{"formula": "third transition state in the aqueous cleavage of the Ge-Ge bond of Ge(OGeH3)3-GeH3 (a cluster model of germanium under its native oxide) by HF", "case": "3 further explicit waters, etchant at 1 mol/L, associative path; at this point: 2 H transfers", "xc": "ωB97M-V/SMD//B3LYP-D4", "intrinsic atomic orbital charge on the central Ge [e]": 1.80, "intrinsic atomic orbital charge on the leaving Ge [e]": -0.30}